Calculated properties

r2SCAN ΔSCF on r2SCAN+rVV10 geometries run on clean NiSi(010) (Pnma setting, b the shortest axis), C atom (bonded to 3 H and N; one of 8 alike) of intact adsorbed Zr(NMe2)4, coverage 0.44 per nm² (remark: its lab check passed, but had no case like this; the thin slab distorts; the surface is metastable, as it has a lower form; partly dissociated, with a bond stretched by over 18%; a charge-transfer final state, so the main line may lie higher) finished: E_B(C 1s) (E_F = 0, calibrated to one experimental line) = 285.94 eV
PBEsol ΔSCF on r2SCAN+rVV10 geometries run on hydroxyl-covered α-Al2O3(0001) bearing 5.1 bridging and 5.1 terminal OH per nm², C atom (bonded to 3 H and C) of intact adsorbed acetic acid, coverage 0.73 per nm² (remark: not checked against measurements; a bond of the surface opens) finished: C 1s binding energy minus that of C bonded to 3 H and C in gaseous AcOH = 0.00 eV
r2SCAN on HSE06 geometries run on Hf1 O2 (space group #29), Y replacing Hf adjacent to Ti replacing Hf, charge 0, spin 1/2, about C1 symmetry, nucleus: Hf with 7 O at 2.03 to 2.25 Å, 2.25 Å from the atom with the most spin (remark: hardly checked against measurements for such a metal; a lower, rearranged state exists; the electron may be partly the host's own; the isotropic part lacks core polarization) finished: ¹⁷⁷Hf isotropic hyperfine parameter a_iso = -10.4 MHz, ¹⁷⁷Hf dipolar HFC A_dip (A∥ = A_iso + 2A_dip) = 0.24 MHz
B3LYP-D4/C-PCM with 12 explicit outer waters run on aqueous [TaO(C9H6NO)(OH)3]⁻, octahedral, singlet, ligand bound by 1 phenolic O and 1 ring N; ligand, in any protonation state: 8-hydroxyquinolinate finished: mean bond length from Ta to the ligand's phenolic O = 2.101 angstrom, ⟨r(Ta–N_ring)⟩ = 2.409 angstrom, mean bond length ⟨Ta–O_oxo⟩ = 1.836 angstrom, average tantalum–hydroxide bond distance = 1.981 angstrom, count of donated hydrogen bonds to outer-sphere water = 3, n_HB accepted from outer-shell waters = 6
optB88-vdW//rev-vdW-DF2 run on reaction CuCl* → Cu* + Cl* on Al-terminated θ-CuAl2(001) precovered with 19.2 H per nm², 1.46 nm² cell (remark: the same calculation in rev-vdW-DF2 missed its lab check on clean surfaces' barriers; the barrier may be too high, as the path starts above the reactants' lowest state; the saddle has no imaginary mode on a rigid slab; the surface itself rearranges; the layer rearranges into a higher form than its reference, and a lower one may exist; the saddle is mainly another motion than the bond's breaking) finished: reaction barrier measured from the adsorbed reactant = 0.63 eV, transition-state energy relative to the gas-phase reactant = -2.98 eV
r2SCAN+rVV10 run on clean Si0.25Ge0.75(001)-2×1 slab, band of the twist of SiH2 bonded to C and Si (mixed with the bend of SiH bonded to two Ge and Si; rock of CH3 bonded to Si; one mode per cell) at the reacting site after the step SiH3CH3(g) → SiH2CH3* + H* (at the two atoms of one dimer (bare Si and bare Si)), 2.5 nm² cell (remark: the product may have lower forms) finished: harmonic frequency = 611 cm⁻¹
transition-state theory on r2SCAN+rVV10 run on (101) face of α-cristobalite (SiO2) bearing 4.9 single silanols (≡Si–OH) per square nanometre, reaction O-W(NtBu)2(NMe2)* + NH2 → O-W(NtBu)2(NMeCH2)* + NH3 (hydrogen abstraction by a radical; following O-H* + W(NtBu)2(NMe2)2 → O-W(NtBu)2(NMe2)* + HNMe2; the grafted W is bonded to one O of the surface), 1.63 nm² cell (remark: not checked against measurements; depends by tenths of an eV on whether the radical is hydrogen-bonded; depends on whether the radical takes a hydrogen bond) finished: common logarithm of the reaction rate in s⁻¹ per open site under 1 Torr of reactant gas at 100 °C = 4.2, common logarithm of the reaction rate in s⁻¹ per open site under 1 Torr of reactant gas at 200 °C = 4.1, common logarithm of the reaction rate in s⁻¹ per open site under 1 Torr of reactant gas at 300 °C = 4.1, common logarithm of the reaction rate in s⁻¹ per open site under 1 Torr of reactant gas at 400 °C = 4.0, base-10 logarithm of the forward reaction rate constant (s⁻¹) from the adsorbed complex at 100 °C = 10.8, base-10 logarithm of the forward reaction rate constant (s⁻¹) from the adsorbed complex at 200 °C = 11.1
HSE06 ΔSCF on r2SCAN+rVV10 geometries run on hydroxylated monoclinic ZrO2(-111), with 4.5 bridging OH per nm², N atom (in C6H16HfN2; bonded to 2 C and Hf; accepting an H bond from O) of the adsorbed product of the step O-H* + O-Hf(NEtMe)3* → (O)2Hf(NEtMe)2* + HNEtMe (earlier: Hf(NEtMe)4 binds at O-H and loses NEtMe as HNEtMe), coverage 0.75 per nm² (remark: not checked against measurements; the product may have lower forms) finished: nitrogen 1s core-level shift (CLS) from the N site with 2 C and one Hf as nearest neighbours in an isolated Hf(NEtMe)4 molecule = -0.57 eV
PBEsol ΔSCF on r2SCAN+rVV10 geometries run on Ru(0001) fully covered with fcc-site H, C atom (bonded to 3 H and N; one of 3 alike) of intact adsorbed AlH3(NMe3), coverage 0.99 per nm² (remark: its lab check passed, but had no case like this; the hole is probably overscreened in this small cell; a charge-transfer final state, so the main line may lie higher) finished: E_B(C 1s) (E_F = 0, calibrated to one experimental line) = 286.94 eV
HISS run on O1 Zn1, P replacing O, net spin 0 μB at charge +3 and 1 μB at charge +2, in a metastable form at charge +3 (remark: the same atoms are lower as another defect; a lower electronic state was found; it has rearranged away from the named sites; one charge is never the lowest (negative U); one vibration describes it poorly; such values missed their lab check) finished: electron–phonon coupling strength (Huang–Rhys factor) in charge state +3, from the geometry of charge state +2 = 60, effective phonon frequency ħΩ for charge state +3 in the +3/+2 configuration coordinate diagram = 45 meV, effective phonon frequency ħΩ for charge state +2 in the +3/+2 configuration coordinate diagram = 28 meV
rev-vdW-DF2 run on the reaction RhH(CO)4* → Rh(CO)4* + H* on Rh(111) (remark: this method puts whole depositions too far uphill; a bond is so stretched that an adsorbate may be little more than its pieces; a ligand is bound by another atom than usual) finished: energy change of the surface reaction, each species adsorbed on its own = -0.87 eV
r2SCAN+rVV10 run on a 5-atom Fe cluster on β-Si3N4(10-10) with 4.5 NH2 and 4.5 NH per nm², lowest form found, unreacted with the surface (remark: this method missed its lab check) finished: E/atom above the bulk metal = 2.10 eV, cohesive energy per atom of the adsorbed cluster, including its bonding to the surface, vs. free atoms (positive = bound) = 2.78 eV
PBEsol on r2SCAN geometries run on sandwich of non-crystalline ZrO2 between TiN(001) slabs (oxygen content raised by 5.2 atoms per nm²), O vacancy (3.9 Å into the amorphous ZrO2 from the electrode's outer plane; nearest its centre are O at 0.6 Å, Zr at 1.9 Å and Zr at 2.1 Å) in a stack (remark: atoms' shifts narrowly missed their lab check; one small model of the interface; includes a wider rearrangement of the stack; atoms move off their sites; the defect has rebonded away from its first site) finished: initial-state shift in the 1s binding energy of one oxygen atom caused by the defect centered 0.6 Å away = 0.29 eV, initial-state shift in the 3d binding energy of one zirconium atom caused by the defect centered 1.9 Å away = 0.42 eV, initial-state shift in the 3d binding energy of one zirconium atom caused by the defect centered 2.1 Å away = 0.10 eV, initial-state shift in the 3d binding energy of one zirconium atom caused by the defect centered 2.5 Å away = 0.18 eV, initial-state shift in the 1s binding energy of one oxygen atom caused by the defect centered 2.5 Å away = 0.19 eV, initial-state shift in the 1s binding energy of one oxygen atom caused by the defect centered 2.6 Å away = 0.11 eV
DD-r2SCAN run on sinoite (Si2N2O), Sb replacing Si, net spin 1 μB at charge -2 and 0 μB at charge -3, in a metastable form at charge -3 (remark: one charge is never the lowest (negative U); the same atoms are lower as another defect) finished: (2-/3-) defect level above the top of the valence band = 6.57 eV, (2-/3-) defect level below the bottom of the conduction band = 1.48 eV
PBEsol ΔSCF on HSE06 geometries run on amorphous HfO2 film on amorphous InGa3Zn2O8, In atom (bonded to 4 O at 2.02 to 2.10 Å; 3.0 Å from the defect's centre; 5.4 Å into the amorphous InGa3Zn2O8 from the interface) at an O vacancy with added 2 H (charge +2; 5.9 Å into the amorphous InGa3Zn2O8 from the interface) in a stack (remark: atoms' shifts narrowly missed their lab check; one small model of the interface; includes a wider rearrangement of the stack; atoms move off their sites; the passivant doesn't stay bonded at the defect) finished: In 3d core-level shift relative to the same atom in the defect-free structure = 0.26 eV, initial-state part of the defect-induced In 3d BE shift (same atom, with vs. without the defect) = 0.31 eV, final-state contribution to the In 3d core-level shift relative to the same atom without the defect = -0.05 eV
PBEsol on HSE06 geometries run on InGaZnO4 (space group P2/m), Li on Zn's site next to Zn on Ga's site, Ga and Zn ordered in rows, charge -1, spin 1/2, about C1 symmetry, nucleus: Ga with 4 O at 1.83 to 1.88 Å, 2.65 Å from the atom with the most spin finished: e²qQ/h for ⁶⁹Ga = 11.4 MHz, integrated spin magnetization in the atom's Voronoi volume = -0.002 electrons
r2SCAN molecular dynamics run on GaSb (space group F-43m), recoiling Ga atom, bonded to 4 Sb, 144-atom cell at 0 K, kicked about 3° off [100], 53° from pointing at a bonded neighbour, on a line that passes 2.0 Å from the Sb atom 4.7 Å ahead, one trajectory after a recoil of 13.1 eV finished: ΔE_pot at 59.17 fs (relative to the pristine crystal) = 4.46 eV, ΔE_pot at 89.15 fs (relative to the pristine crystal) = 8.20 eV, ΔE_pot at 132.81 fs (relative to the pristine crystal) = 8.74 eV, ΔE_pot at 198.34 fs (relative to the pristine crystal) = 10.69 eV, ΔE_pot at 295.84 fs (relative to the pristine crystal) = 9.95 eV, ΔE_pot at 438.34 fs (relative to the pristine crystal) = 8.11 eV
r2SCAN with semicore states run on non-crystalline In-Zn oxide of metal composition In:Zn = 1:1, O atom (bonded to 2 In and 2 Zn at 1.91 to 2.42 Å), defect-free, quenched sample 7 (remark: such values missed their lab check; a learned potential made the glass) finished: NQCC C_Q for ¹⁷O = 2.54 MHz
r2SCAN+rVV10 run on a single Au adatom on W(211) (remark: this method missed its lab check on metal adatoms; the program warned about an electronic state; the slab's magnetism may be an artefact) finished: E_ads (vs. isolated atom, negative = bound) = -4.538 eV
harmonic transition-state theory on optB88-vdW//rev-vdW-DF2 run on CH3C(CH2)OH(ads) → CH3C(CH)OH(ads) + H(ads) on RuAl(110) with mixed Al/Ru termination (remark: the same calculation in rev-vdW-DF2 missed its lab check on barriers) finished: lg(k_fwd/s⁻¹) at 200 °C = 12.0, lg(k_fwd/s⁻¹) at 300 °C = 12.2, lg(k_fwd/s⁻¹) at 400 °C = 12.4, log10(k_rev/s⁻¹) at 300 °C, per site at unit coverages = 8.0, log10 of the reactive sticking coefficient at 300 °C = 0.0
r²SCAN run on a-InGaZnO (In:Ga:Zn = 2:1:3), O atom (bonded to 2 In and 2 Zn; 3.20 Å from the defect) at an O vacancy (charge 0; the missing O was bonded to 1 In and 3 Zn; nearest metals In at 1.4 Å, Zn at 1.9 Å, Zn at 2.0 Å, Zn at 2.2 Å and Zn at 3.2 Å) (remark: not checked against measurements; a learned potential made the glass; with the core hole its sign may differ) finished: initial-state O 1s binding energy relative to the average for oxygen in the defect-free film = -0.26 eV, O 1s binding energy shift without final-state effects, relative to the same atom in the absence of the defect = 0.09 eV
PBEsol (partly with r2SCAN force constants) + T-matrix and Boltzmann transport run on rutile GeO2 (space group P42/mnm), interstitial Mg, charge +2, no free-carrier scattering, 1e20 defects/cm³, averaged over directions (remark: the same calculation in r2SCAN missed its lab check on dopants that give free carriers; the defect's scattering is probably a little low) finished: thermal conductivity (lattice part, 200 K) = 43.1 W/m·K, thermal conductivity (lattice part, 400 K) = 22.7 W/m·K, thermal conductivity (lattice part, 600 K) = 15.7 W/m·K
one-shot HSE06 on r2SCAN+rVV10 orbitals and geometries run on a free-standing (010) film of 6 cation layers cut from polar orthorhombic (Pca21) Hf0.5Zr0.5O2, polar axis c, Hf and Zr in alternate planes, 2×1 cell, bare, doped with 2 La for Hf and 1 O vacancy per 53 Å² cell, dopants in the second cation layer (remark: not checked against measurements; includes a move of the O vacancy to the surface; the k-mesh can miss a band edge) finished: ionization potential (IP) at the face nearest the dopants = 8.15 eV, ionisation energy of the far face = 8.87 eV, electron affinity E_ea of the film face nearer the dopant atoms = 2.87 eV, surface electron affinity on the side of the slab furthest from the dopant atoms = 3.59 eV, calculated band-gap energy (counting any surface states) = 5.28 eV
r²SCAN run on a-InGaZnO (In:Ga:Zn = 4:1:1), Ga atom (bonded to 4 O; 3.56 Å from the defect) at an O vacancy holding one H (charge +1; as H on metal; the missing O was bonded to 2 In, 1 Ga and 1 Zn; nearest metals Ga at 1.6 Å, Zn at 2.1 Å, In at 2.4 Å, In at 2.5 Å and Ga at 3.2 Å) (remark: such values missed their lab check; a learned potential made the glass) finished: ⁷¹Ga quadrupolar coupling constant C_Q = 11.7 MHz, EFG tensor asymmetry = 0.60
HSE06 on r2SCAN geometries run on non-crystalline Ga2O3, Ga atom (bonded to 4 O; 3.53 Å from the defect) at an O vacancy (charge +2; the missing O was bonded to 3 Ga; nearest metals Ga at 1.6 Å, Ga at 2.1 Å, Ga at 2.2 Å, Ga at 3.1 Å and Ga at 3.3 Å) (remark: such values missed their lab check; a learned potential made the glass; includes a lasting rearrangement of the glass) finished: ⁷¹Ga quadrupolar coupling constant C_Q = -8.1 MHz
harmonic transition-state theory on optB88-vdW//rev-vdW-DF2 run on fragmentation of adsorbed Ni(CO)4 into Ni(CO)3 and CO adspecies on Al-terminated Ni2Al3(10-11) (remark: the same calculation in rev-vdW-DF2 missed its lab check on barriers) finished: lg(k_fwd/s⁻¹) at 200 °C = 9.5, lg(k_fwd/s⁻¹) at 300 °C = 10.0, lg(k_fwd/s⁻¹) at 400 °C = 10.3, log10 of the reactive sticking coefficient at 300 °C = 0.0
DD-PBE0 on HSE06 geometries run on ordered Hf0.5Zr0.5O2 (space group #7), F replacing O adjacent to Al replacing Hf, polar orthorhombic phase, Hf and Zr in alternate (001) planes, charge -1, spin 1/2, on the O site with 2 Hf and 1 Zr at a mean 2.11 Å, about C1 symmetry, nucleus: Zr with 7 O at 2.04 to 2.30 Å, 3.55 Å from the atom with the most spin (remark: hardly checked against measurements for such a metal; the orbital term is left out, and may be large; the isotropic part lacks core polarization) finished: Zr-91 spin-dipolar hyperfine constant A_dip (A∥ = A_iso + 2A_dip) = 0.58 MHz
r²SCAN run on amorphous In-Ga-Zn oxide (In:Ga:Zn = 1:4:1), Ga atom (bonded to 4 O; 3.74 Å from the defect) at an O vacancy (charge 0; the missing O was bonded to 1 In, 1 Ga and 1 Zn; nearest metals Ga at 1.5 Å, In at 1.6 Å, Zn at 2.2 Å, Ga at 3.3 Å and Ga at 3.6 Å) (remark: such values missed their lab check; a learned potential made the glass) finished: ⁷¹Ga quadrupolar coupling constant C_Q = 15.9 MHz, EFG tensor asymmetry = 0.44
LAK on r2SCAN geometries run on a-InGaZnO (In:Ga:Zn = 1:1:4), O atom (bonded to 1 In and 2 Zn; 3.81 Å from the defect) at interstitial H (charge -1; as H on metal; nearest metals Zn at 1.7 Å, In at 2.0 Å, Zn at 2.8 Å, In at 3.3 Å and Zn at 3.4 Å) (remark: such values missed their lab check; a learned potential made the glass; usually not the lowest form at this charge) finished: NQCC C_Q for ¹⁷O = 4.83 MHz
binary-encounter-Bethe (BEB) theory on G0W0 levels//ωB97X-D3(BJ) run on gaseous GeCl2(OtBu), name: (tert-butoxo)dichlorogermanium (remark: not checked against measurements) finished: total cross section for ionization by electron impact at 70 eV = 23.0 Å², total cross section for ionization by electron impact at 100 eV = 22.3 Å², total cross section for ionization by electron impact at 200 eV = 17.5 Å², total cross section for ionization by electron impact at 500 eV = 10.1 Å², total cross section for ionization by electron impact at 1000 eV = 6.11 Å²
TASK on r2SCAN geometries run on anatase TiO2:F (I41/amd) with F_O on 0.781% of O sites, 4.6×10²⁰ cm⁻³, periodic array of neutral dopants, at the undoped r2SCAN lattice, no spin-orbit coupling (remark: not checked against measurements) finished: valence-band shift ΔE_v relative to the undoped crystal, aligned at the host cores = -0.026 eV, Bloch character retained by the valence band edge = 99 %, F character at the top of the valence band = 0.0 %, CBM energy of the doped crystal relative to the pristine CBM, after alignment at the host cores = 0.021 eV, Bloch spectral weight of the CB edge = 99 %, F character of the CBM = 0.0 %
harmonic transition-state theory on r2SCAN+rVV10//rev-vdW-DF2 run on *BH3 → *BH2 + *H on Ir(211) predosed with fluorine to 14.6 atoms nm⁻², 1.09 nm² cell (remark: the same calculation in rev-vdW-DF2 missed its lab check on clean surfaces' barriers; the layer rearranges into a higher form than its reference, and a lower one may exist; the layer has a lower arrangement that the search missed; the barrier may be far too high, as the path may not begin at the reactant's lowest pose; the saddle has no imaginary mode on a rigid slab; the saddle is mainly another motion than the bond's breaking) finished: lg(k_fwd/s⁻¹) at 200 °C = 9.4, lg(k_fwd/s⁻¹) at 300 °C = 10.1, lg(k_fwd/s⁻¹) at 400 °C = 10.5